Calculated properties

Q: What does DFT-PBEsol give for SrSi2 (space group R-3m)?
A: The lattice constant a is 3.932 Å and the lattice constant c is 31.55 Å.

Task: estimate the M11-L result for V5Cr (space group Cmmm).
Answer: density of states within about 0.4 eV of the Fermi level 1.334 states/eV per atom

Task: estimate the DFT-HSE06 result for a phosphorus-on-sulfur substitution (PS) in Ag2In2STe3 (space group C2) (1 in 4).
Answer: calculated widest gap near the Fermi level 0.873 eV and calculated gap between filled and empty levels 0.000 eV

Q: What does DFT-PBEsol give for the LaNiGa3 (100) surface (space group I-4m2) (8.4 Å film)?
A: The work function is 3.90 eV.

Q: What does PET-MAD-S 1.6 (machine-learned potential) give for the TiMoSi4 (001) surface (space group C2/m) (21.2 Å film)?
A: The surface energy is 1.52 J/m2.

Task: estimate the DFT-PBEsol result for the Y2GaTe (001) surface (space group Cmcm) (4.1 Å film).
Answer: surface energy 1.06 J/m2

Task: estimate the DFT-HSE06 result for a zinc-on-aluminum substitution (ZnAl) (3-fold site) in Mg3FeAl9Si5 (space group P-62m) (1 in 18).
Answer: density of states within about 0.4 eV of the Fermi level 0.157 states/eV per atom

Task: estimate the LAK result for a rhenium-on-silicon substitution (ReSi) in MgSiO3 ilmenite (1 in 8).
Answer: net spin moment of the cell 3 μB and largest spin moment on one atom 2.609 μB

Task: estimate the DFT-r2SCAN result for an indium-on-tin substitution (InSn) in Y4SnBi2 (space group I-42d) (1 in 4).
Answer: lattice constant a 9.329 Å, lattice constant c 9.413 Å, mean distance from the doped site to its 8 nearest neighbours 3.214 Å and change in volume per atom 0.173 %

Task: estimate the vdW-DF3-opt2 result for Nb7S12 (space group C2/m) (remark: doubtful: it includes the strain energy of another functional's geometry).
Answer: formation energy -1.30 eV/atom

Task: estimate the DFT-PBEsol result for RuCoCu2 (space group P4/mmm).
Answer: formation energy 0.30 eV/atom

Q: What does M11 give for CdI2-type SiS2 (space group P-3m1)?
A: The calculated widest gap near the Fermi level is 6.608 eV and the calculated gap between filled and empty levels is 6.608 eV.

Task: estimate the rVV10 result for 1T-VS2 (space group P-3m1).
Answer: lattice constant a 3.245 Å and lattice constant c 5.809 Å
Measurements on VS2 (P-3m1) find a = 3.29, c = 5.66 Å (octahedral, metal-rich sample).

Q: What does DFT-HSE06 give for the NaSe (11-20) surface (space group P63/mmc) (9.3 Å film)?
A: The surface energy is 0.34 J/m2.

Task: estimate the MACE-MPA-0 (machine-learned potential) result for a silicon-on-germanium substitution (SiGe) in Ni9Ge2As (space group P4/mmm) (1 in 8).
Answer: substitution energy -0.64 eV

Task: estimate the DFT-HSE06 result for KAlS2 (space group C2/c).
Answer: formation energy -1.41 eV/atom

Task: estimate the DFT-r2SCAN result for SnGe11 (space group R3).
Answer: density of states within about 0.4 eV of the Fermi level 0.037 states/eV per atom

Q: What does DFT-r2SCAN give for the Ti8ZnSb2 (110) surface (space group C2/m) (7.8 Å film)?
A: The density of states within about 0.2 eV of the Fermi level is 1.243 states/eV per atom.

Q: What does PET-OMat-S (machine-learned potential) give for Hf4AlC3 (space group P63/mmc)?
A: The shear modulus (Hill average) is 122.7 GPa, the Young's modulus (Hill average) is 296.3 GPa, the elastic constant C11 is 347.1 GPa, the elastic constant C12 is 87.80 GPa, the elastic constant C13 is 83.41 GPa and the elastic constant C33 is 317.3 GPa.

Task: estimate the DFT (LDA) result for the Nb4WMo5 (110) surface (space group P4/mmm) (4.5 Å film) (remark: doubtful).
Answer: density of states within about 0.2 eV of the Fermi level 1.498 states/eV per atom

Task: estimate the HSEsol result for a nickel-on-rhodium substitution (NiRh) in Sr2Rh2Ga3 (space group C2/m) (1 in 8) (remark: doubtful: the cells may differ in a second way, such as a distortion that only some of them made, so their differences needn't come from the stated change).
Answer: density of states within about 0.4 eV of the Fermi level 0.321 states/eV per atom

Task: estimate the PET-OMat-S (machine-learned potential) result for RhGaSb (space group F-43m).
Answer: lowest optical phonon at the zone centre (negative if imaginary) 134.8 cm⁻¹

Task: estimate the DFT-PBEsol result for a cobalt-on-hafnium substitution (CoHf) in Hf2Si (space group I4/mcm) (1 in 16).
Answer: density of states within about 0.4 eV of the Fermi level 0.596 states/eV per atom, spin polarisation near the Fermi level 0.12 %, net spin moment of the cell 0.486 μB and largest spin moment on one atom 0.431 μB

Task: estimate the r2SCAN+rVV10 result for neutral iridium on the yttrium site (IrY) in YIrZn4 (space group F-43m) (24-atom cell, from the pure elements) (remark: doubtful).
Answer: formation energy 3.84 eV